## Sr2Mo3O8 (C2/m), on the lattice of Sr2Ti3O8
PBEsol results
remark: doubtful: a control may not isolate what it is meant to, or may not be quite as described
DOS within ~0.4 eV of EF: 0.599 states/eV per atom

## PtPdGe2 (Pmn21), +0.75% biaxial strain in the (001) plane
HSE06 results
DOS within ~0.2 eV of EF: 0.232 states/eV per atom
energy relative to the unstrained structure: 1.275 meV/atom
average in-plane stress (tensile positive): 1.597 GPa